MACE-MPA-0 (machine-learned potential) gives zincblende SiGe a shear modulus (Hill average) of 42.90 GPa, a Young's modulus (Hill average) of 108.1 GPa, an energy relative to the Imm2 structure of 12.97 meV/atom, a Poisson's ratio (Hill average) of 0.260, a Vickers hardness (empirical estimate) of 6.478 GPa and a longitudinal speed of sound in a polycrystal of 5.862 km/s.
PET-OMat-S (machine-learned potential) gives Fe6SnPb2Si3 (P3m1) a shear modulus (Hill average) of 53.76 GPa, a Young's modulus (Hill average) of 138.5 GPa, an elastic constant C11 of 187.1 GPa, an elastic constant C12 of 93.53 GPa, an elastic constant C13 of 51.99 GPa and an elastic constant C33 of 210.9 GPa.